substitutional Mn at a lattice site 3.9 Å below the stepped Ru(10-15) surface by rev-vdW-DF2 → height of the manganese atom over the uppermost atoms of the pristine surface -3.90 angstrom, Mn displacement from the ideal lattice site 0.01 angstrom, shortest Mn–Ru distance 2.61 angstrom, QTAIM charge of Mn 0.48 e, change in the slab's magnetic moment 1.0 μ_B, maximum host-atom displacement Δr_max 0.04 angstrom
Ga_Si defect near the interface of Si3N4 with the polar faces of GaN, 5.0 Å into the amorphous Si3N4 from interface 2, the N face, (000-1), of GaN against Si3N4, at a site bonded to 4 N by r2SCAN meta-GGA (remark: one site in one model; shallow levels aren't counted) → most stable defect charge state with the Fermi energy at the valence-band maximum of GaN 1 e, stable charge state at the CBM of GaN -1 e
bulk AlP (F-43m) in which 3.12% of the phosphorus sites are occupied by carbon (impurity density 7.6×10²⁰ cm⁻³), neutral dopants in a periodic supercell, undoped r2SCAN lattice parameters, without SOC by HSE06 on r²SCAN geometries (remark: this method missed its lab check) → calculated change in the gap between the host-like VBM and CBM on doping -0.035 eV
In2O3 (amorphous), O atom (neighbours In at 2.06 Å (which has 5 O), In at 2.12 Å (6 O), In at 2.35 Å (6 O)), undefected host, quenched structure no. 5, broadening width 1 eV, energies corrected to reproduce the experimental peak in ZnO by LAK with a full core hole on r²SCAN geometries (remark: not checked against measurements; a learned potential made the glass) → O K-edge absorption cross section at the 1st of 3 peaks 0.77 Mb, absolute height of the 2nd of 3 peaks in the oxygen K-edge absorption spectrum 0.59 Mb, photoabsorption cross-section σ at the 3rd of 3 O K-edge peaks 0.75 Mb
Al (space group Fm-3m, No. 225), Co_Al-N_i pair, cell with 108 lattice sites, defect–defect distance 4.30 Å, 1 bridging host atom, N 4-fold coordinated to Al by r2SCAN meta-GGA → shortest N-Al interatomic distance 1.86 angstrom
Bi3 cluster on defective freestanding 1L-MoS2, with 1 of every 16 top-face S atoms missing, putative global minimum, unreacted with the surface by r²SCAN+rVV10 (remark: this method missed its lab check) → cluster binding energy per atom with respect to atoms in vacuum (> 0 if bound) 2.05 eV
reaction Si3H8* → SiH3SiH2* + SiH3* on Ni/Si-terminated NiSi(111) precovered with 0.6 iPr-dad per nm², 1.54 nm² cell, iPr-dad: 1,4-diisopropyl-1,4-diazabutadiene by r²SCAN+rVV10//rev-vdW-DF2 (remark: the same calculation in rev-vdW-DF2 missed its lab check on clean surfaces' barriers; a lower path, on which other bonds change too, may exist; the clean surface's value is doubtful; the clean surface's cell may differ in width) → change in apparent activation energy relative to the clean surface, both measured from the gas phase -0.07 eV
diamond(111), with one H on each top C atom, after replacing 13.7 H per nm² by F, removal of one surface atom as CF(g), surface area of 0.88 nm² per cell by HSE06//r²SCAN+rVV10 (remark: not checked against measurements; an upper bound) → energy required for removal at the least strongly held site found, any ligands being taken from the surface 9.47 eV
amorphous gallium zinc oxide with an atomic Ga:Zn ratio of 1:5, Ga atom (bonded to 5 O; 3.76 Å from the defect) at interstitial H (charge -1; as a hydroxyl; nearest metals Zn at 2.3 Å, Zn at 2.3 Å, Zn at 2.4 Å, Zn at 2.4 Å and Zn at 2.5 Å) by LAK on r²SCAN geometries (remark: such values missed their lab check; a learned potential made the glass; it may ionize in a larger cell; metals trap two of the electrons, and in HSE06 such forms are almost never as stable as charge +1; includes a lasting rearrangement of the glass) → ⁷¹Ga quadrupole coupling C_Q (eQV_zz/h) 5.9 MHz
the gas-phase oxidative addition Ir(hfac)(CO) + CH3CH2I → Ir(C2H5)(hfac)I(CO), hfac: hexafluoroacetylacetonate by ωB97M-V//ωB97X-D3(BJ) → Eckart tunnelling correction κ for the highest-energy TS at 100 °C 1, Eckart tunnelling correction κ for the highest-energy TS at 200 °C 1, Eckart tunnelling correction κ for the highest-energy TS at 300 °C 1, Eckart tunnelling correction κ for the highest-energy TS at 400 °C 1
hexagonal La2O3, zinc substitutional on lanthanum (Zn_La), charge -2, spin 1/2, about Cs symmetry, nucleus: O with 5 La at 2.38 to 2.90 Å, 3.13 Å from the atom with the most spin, mean of 3 alike by HSE06 hybrid DFT (remark: this charge is never the stable one) → isotropic part of the ¹⁷O hyperfine tensor -22.4 MHz, axial component of the ¹⁷O hyperfine tensor, (A∥ − A_iso)/2 -3.77 MHz, ¹⁷O CQ 1.44 MHz, asymmetry of the EFG tensor 0.05, spin density integrated over the atom's Voronoi cell 0.045 electrons, Ns↑ − Ns↓ in the atom's PAW sphere 0.003 electrons
amorphous InGaZnO_x (In/Ga/Zn molar ratio 2/1/1), Ga atom (neighbours O at 1.82, 1.84 and 1.90 Å; H at 1.60 Å; nearest metal Ga at 3.06 Å; 1.6 Å from the defect) at an O vacancy holding one H (charge -1; as H on metal; the missing O was bonded to 2 In and 1 Ga; nearest metals In at 2.0 Å, In at 2.1 Å, Ga at 2.1 Å, Zn at 2.7 Å and Zn at 3.2 Å) by LAK ΔSCF on r²SCAN geometries (remark: not checked against measurements; a learned potential made the glass; it may ionize in a larger cell; metals trap two of the electrons, and in HSE06 such forms are almost never as stable as charge +1; without the cell's charged background, about 0.2 eV higher per unit of positive charge) → Ga 2p XPS binding energy shift vs. the mean over Ga atoms in the defect-free film -0.31 eV
clean Cu(100) surface, C atom (bonded to O and 2 C, and to Cu of the surface; C-O 1.32 Å, C-C 1.39 to 1.52 Å, C-surface Cu 2.28 Å) of intact adsorbed hexafluoroacetylacetone (enol), adsorbed at an areal density of 0.99/nm² by r²SCAN+rVV10 → height above the topmost non-hydrogen atom of the adsorbate-free surface 2.2 angstrom
reaction of surface-bound Hf(CH3)2 with one hydrogen adatom to yield Hf(CH3) and CH4, both adsorbed, on the Si-terminated (210) face of HfSi (b axis shortest, a axis longest) by harmonic transition-state theory on r²SCAN+rVV10//rev-vdW-DF2 (remark: the same calculation in rev-vdW-DF2 missed its lab check on barriers; the saddle is only one stage's, and another may be higher; a lower minimum lies just before the saddle; DFT didn't follow the whole path) → log10 of the forward reaction rate per site in s⁻¹ at unit coverages and 200 °C 2.0, log10 of the forward reaction rate per site in s⁻¹ at unit coverages and 300 °C 4.0, log10 of the forward reaction rate per site in s⁻¹ at unit coverages and 400 °C 5.3
m-HfO2 (-101) slab in vacuum (P21/c, 8 cation layers), each surface carrying 4 added H2O per 35 Å² by one-shot HSE06 on r²SCAN+rVV10 orbitals and geometries (remark: not checked against measurements; some molecules are loosely bound and turn easily; sensitive to the arrangement of H) → ΔIP vs. bare film (bulk VBM reference, mean of both surfaces) -0.10 eV
gaseous Ir(EtCp)(C2H4)2, name: (ethylcyclopentadienyl)bis(ethylene)iridium by G0W0@ωB97X-D3(BJ)//ωB97X-D3(BJ) (remark: not checked against measurements) → binding energy of occupied level 7, counted from the highest, with levels of like energy grouped 10.5 eV, binding energy of occupied level 8, counted from the highest, with levels of like energy grouped 10.6 eV, binding energy of occupied level 9, counted from the highest, with levels of like energy grouped 11.8 eV, binding energy of occupied level 10, counted from the highest, with levels of like energy grouped 12.5 eV, binding energy of occupied level 11, counted from the highest, with levels of like energy grouped 12.9 eV, binding energy of occupied level 12, counted from the highest, with levels of like energy grouped 13.5 eV